A Ga atom (bonded to 5 O at 1.88 to 2.02 Å) in amorphous In-Ga oxide (In:Ga = 2:1) (defect-free, quenched sample 2) was studied in HSE06 on r2SCAN geometries (remark: such values missed their lab check; a learned potential made the glass; the sign means little, as η is near 1), where its ⁷¹Ga NMR quadrupolar coupling parameter C_Q equals 7.2 MHz.
A Ga atom (bonded to 4 O; 3.32 Å from the defect) at interstitial H (charge +1; as a hydroxyl; nearest metals Ga at 2.4 Å, In at 2.6 Å, Zn at 2.8 Å, Ga at 3.2 Å and Zn at 3.3 Å) in amorphous InGaZnO4 of low density (4.75 g/cm³) was studied in HSE06 on r2SCAN geometries (remark: such values missed their lab check; a learned potential made the glass), where its ⁷¹Ga NMR quadrupolar coupling parameter C_Q equals 30.8 MHz.
A Ga atom (bonded to 5 O at 1.88 to 1.98 Å) in amorphous In-Ga-Zn-O (In:Ga:Zn = 2:2:1) (defect-free, quenched sample 3) was studied in r2SCAN with semicore states (remark: such values missed their lab check; a learned potential made the glass), where its ⁷¹Ga NMR quadrupolar coupling parameter C_Q equals -8.7 MHz.
Within HSE06 on r2SCAN geometries, a Ga atom (bonded to 5 O; 3.00 Å from the defect) at interstitial H (charge -1; as a hydroxyl; nearest metals Ga at 2.5 Å, Ga at 2.5 Å, Ga at 2.8 Å, Ga at 3.0 Å and Ga at 3.0 Å) in amorphous Ga2O3 (remark: such values missed their lab check; a learned potential made the glass; metals trap two of the electrons, and in HSE06 such forms are almost never as stable as charge +1; includes a lasting rearrangement of the glass) is found to have a ⁷¹Ga NMR quadrupolar coupling parameter C_Q of 13.3 MHz.
A Ga atom (bonded to 5 O; to 4 O without the defect; 3.98 Å from the defect) at an O vacancy (charge +2; the missing O was bonded to 1 In and 2 Zn; nearest metals Zn at 2.2 Å, Zn at 2.3 Å, In at 2.4 Å, Zn at 3.1 Å and In at 3.1 Å) in amorphous In-Ga-Zn-O (In:Ga:Zn = 2:1:3) was studied in r2SCAN meta-GGA (remark: such values missed their lab check; a learned potential made the glass), where its ⁷¹Ga NMR quadrupolar coupling parameter C_Q equals 14.4 MHz and its EFG asymmetry parameter η equals 0.67.
A Ga atom (bonded to 5 O; 3.23 Å from the defect) at an O vacancy holding one H (charge -1; as H on metal; the missing O was bonded to 1 In and 2 Ga; nearest metals Ga at 1.9 Å, Ga at 2.0 Å, In at 2.2 Å, In at 3.1 Å and Ga at 3.2 Å) in amorphous InGaO_x (In/Ga = 1/1) was studied in HSE06 on r2SCAN geometries (remark: such values missed their lab check; a learned potential made the glass; it may ionize in a larger cell; metals trap two of the electrons, and in HSE06 such forms are almost never as stable as charge +1; the sign means little, as η is near 1), where its ⁷¹Ga NMR quadrupolar coupling parameter C_Q equals -18.5 MHz.
Within r2SCAN meta-GGA, a Ga atom (bonded to 4 O at 1.83 to 1.90 Å) (the higher in coupling of 2 such) in amorphous In-Ga-Zn oxide (In:Ga:Zn = 1:3:2) (defect-free, quenched sample 1) (remark: such values missed their lab check; a learned potential made the glass) is found to have a ⁷¹Ga NMR quadrupolar coupling parameter C_Q of 14.3 MHz and an EFG asymmetry parameter η of 0.65.
Within r2SCAN meta-GGA, a Ga atom (bonded to 5 O; to 4 O without the defect; 2.96 Å from the defect) at an O vacancy holding one H (charge -1; as H on metal; the missing O was bonded to 3 Ga; nearest metals Ga at 1.5 Å, Ga at 1.7 Å, Ga at 1.9 Å, Ga at 3.3 Å and Ga at 3.5 Å) in amorphous GaZnO_x (Ga/Zn = 5/1) (remark: such values missed their lab check; a learned potential made the glass; metals trap two of the electrons, and in HSE06 such forms are almost never as stable as charge +1; the sign means little, as η is near 1) is found to have a ⁷¹Ga NMR quadrupolar coupling parameter C_Q of -21.1 MHz and an EFG asymmetry parameter η of 0.96.